Computed values

Compound & Space group & Case & Functional & Bond length r(N–O) in the defect centre [angstrom] \\
\hline
HZO & Pc & La_Zr–N_O pair, polar orthorhombic phase, Hf and Zr in alternate (001) planes, charge 0, at a 3-fold site of O, C1 symmetry & HSE06 at r2SCAN's lattice & 1.506 \\